First-principles data

| formula | case | theory | remark | log10 of the rate constant from the adsorbed state in s⁻¹ at 250 °C |
|---|---|---|---|---|
| amorphous SiO2 with 4.1 OH per nm² | reaction O-H* + Si(OH)(OtBu)3 → O-Si(OH)(OtBu)2* + tBuOH (Si(OH)(OtBu)3 = tris(tert-butoxy)(hydroxy)silane), 1.45 nm² cell, gas at 10 Pa | transition-state theory on optB88-vdW//r2SCAN+rVV10 | r2SCAN+rVV10 missed its lab check on sticking probabilities; one patch of a glass that a learned potential made; the slab has a lower form; with estimated vibrations | -2.9 |
| NH₂/NH-terminated amorphous Si₃N₄ (4.3 NH₂/nm², 4.3 NH/nm²) | reaction RuO4 → RuO4* (in which the surface's Si-N bond parts) at a full inhibitor layer of butylamine (bound by BuNH2 → C4H11N*; 1.7 per nm²), in-plane cell area 1.16 nm², pressure of the gas 10 Pa | transition-state theory on rev-vdW-DF2//r2SCAN+rVV10 | not checked against measurements; from a constrained structure, not a true saddle; its edge-sharing tetrahedra may be unusually reactive; one patch of a glass that a learned potential made; the adsorbed precursor is ionized, so this holds only at about one per cell; the slab has a lower form; with estimated vibrations | -28.4 |